First-principles data

monoclinic In₆BiSb₂Se₃ (space group C2/m) by r2SCAN (remark: doubtful: the cell and its end members may not have kept one structure) -> ΔH_mix relative to In₂SbSe (P4/mmm) and In₂BiSe (P4/mmm) 0.201 meV per atom